Calculated properties

r2SCAN gives the (010) surface plane of Al3InP2As2 [Cm] (4.0 Å thin film) a VBM depth below vacuum of 5.97 eV.
PBEsol predicts that the (100) surface plane of hafnium germanate [P-421m] (4.6 Å thin film) has a VBM depth below vacuum of 7.75 eV.